compound & symmetry & theory & remark & total magnetic moment per atom [μB/atom] \\
\hline
Ge2Si & C2/m & r2SCAN meta-GGA & - & 0.00 \\
TiO2 & Pn-3m & r2SCAN meta-GGA & - & 0.00 \\
PdTe15O31 & P1 & HSE06+D3 & - & 0.00 \\
Zn4SiN4 & P31m & r2SCAN meta-GGA & - & 0.00 \\
TaAl2CaS6 & P2/m & r2SCAN meta-GGA & - & 0.00 \\
Al3YS6 & Pa-3 & r2SCAN+rVV10 & - & 0.00 \\
Ba3MoOSe4 & Cm & r2SCAN meta-GGA & - & 0.00 \\
Cu2NiW & Pmmn & r2SCAN meta-GGA & - & 0.00 \\
PtCo2V & Pmmn & r2SCAN meta-GGA & the magnetic order is undecided & 0.00 \\
MoW2O7 & P1 & r2SCAN+U+rVV10 & - & 0.25 \\
Ni2BeSi2 & P3m1 & r2SCAN meta-GGA & - & 0.00 \\
GaCu5O4 & C2 & r2SCAN meta-GGA & - & 0.00 \\
Mn7Ca6NaTe14 & P-3 & r2SCAN meta-GGA & the magnetic order is undecided & 1.21 \\
MoInN2 & P4_2/mmc & r2SCAN meta-GGA & the magnetic order is undecided & 0.06 \\
Ga3LaO6 & Pna2_1 & r2SCAN+rVV10 & - & 0.00 \\
Rh4GeTe3 & Cmcm & r2SCAN meta-GGA & - & 0.00 \\